Computed values

r2SCAN shifted to the HSE06 gap run on CuBaF5 (Immm) finished: calculated optical absorption onset relative to Eg = 1.27 eV, photon energy hν at the 10 per micron onset of direct absorption = 3.79 eV, optical absorption coefficient for vertical transitions at a wavelength of 589 nm = 0.00 per μm, η_max of an ideal 0.5 μm thick solar cell (direct transitions only) = 2.7 %